First-principles data

Formula, Space group, Case, Method, Remark, Result
Y3MoO7, C2221, -, r2SCAN+U, -, mass density 5.48 g/cm3; signed distance to the hull of all other phases (positive above) 4 meV per atom
B2Co3Hf (30-31) surface, P6/mmm, without spin polarization, r2SCAN meta-GGA, -, E_vac − E_F 4.4 eV
Hf2Si3Te, Cmcm, -, r2SCAN+rVV10, -, ΔH_f -0.7 eV per atom
Ti3Si21N32, P-6, -, HSE06 hybrid DFT, -, ΔH_f -1.2 eV per atom
As2CuY (103) surface, P4/nmm, -, r2SCAN+rVV10, -, E_vac − E_F 4.1 eV
Cs12O3Te2, P21/m, -, r2SCAN+rVV10, -, mean atomic volume 49 Å3/atom
anatase titania, -, "ion: H, by: interstitial, directions: 3", "a search for hops corrected in HSE06 (with a learned potential, which alone relaxed some or all structures)", -, 3D migration barrier of interstitial H (HSE06) 1.18 eV
Co2FeHf, P4/mmm, -, r2SCAN meta-GGA, -, mean atomic volume 14 Å3/atom
CdF16V7 (010) surface, Immm, -, r2SCAN+U, -, surface energy 0.8 J m-2
CuHgBeAlTe4, I-4, (110) surface, r2SCAN+rVV10, -, surface energy 0.5 J m-2
YGeTe3, C2/m, -, r2SCAN meta-GGA, -, modulus of elasticity in shear 9 GPa; elastic modulus 23 GPa
KSiSrTe3, C2/m, -, r2SCAN meta-GGA, -, mass density 3.82 g/cm3; signed distance to the hull of all other phases (positive above) -12 meV per atom; E_coh 3.47 eV per atom
CaCsSb, P4/nmm, -, r2SCAN+rVV10, -, mass density 3.83 g/cm3; signed distance to the hull of all other phases (positive above) -98 meV per atom; E_coh 2.96 eV per atom
Al2La2O12Sc2SiSr, I41/acd, -, HSE06 hybrid DFT, -, magnetic moment per atom 0.0 Bohr magnetons per atom
NiPb15S32, C2, -, HSE06 hybrid DFT, -, mean atomic volume 24 Å3/atom
B3BrH12Na4, P2/c, -, r2SCAN+rVV10, -, bulk elastic modulus 24 GPa
Al3Cu2Pd, P-3m1, -, r2SCAN meta-GGA, -, mass density 6.52 g/cm3; signed distance to the hull of all other phases (positive above) 24 meV per atom; E_coh 4.23 eV per atom; Fermi-level density of states 0.17 per eV per atom
NaO16Sr7Zn8, Cm, -, r2SCAN meta-GGA, -, mass density 5.39 g/cm3; signed distance to the hull of all other phases (positive above) 22 meV per atom; E_coh 4.39 eV per atom; Fermi-level density of states 0.23 per eV per atom
Ag2HfO3, C2/m, -, r2SCAN meta-GGA, -, ΔH_f -1.9 eV per atom
Mn4PSi3, R3, -, r2SCAN meta-GGA, -, ΔH_f -0.3 eV per atom
MnNiO2 (10-14) surface, R-3m, -, RPBE, "on (10−14), C next to Ni, O to Mn", RPBE activation energy for CO2 dissociation from the gas phase 1.94 eV; DFT-RPBE transition state energy for dissociative chemisorption of CO2 1.94 eV
BaO11Ta4, P6322, -, r2SCAN meta-GGA, -, mean atomic volume 13 Å3/atom
O6RbW2, Cmmm, -, r2SCAN meta-GGA, -, mean atomic volume 15 Å3/atom
Cu16Cd8GeSi8Te7S24, Cm, -, r2SCANh, -, calculated band gap 0.8 eV